DFT results

the study of a defect in HSE06 (in r2SCAN's lattice) gives v_O in double perovskite WZnSr2O6 (P21/c, monoclinic) a distance of the anion vacancy's deepest level from a band edge, by HSE06 of 1.11 eV and a defect's donor level by HSE06, below the conduction-band bottom of 1.11 eV.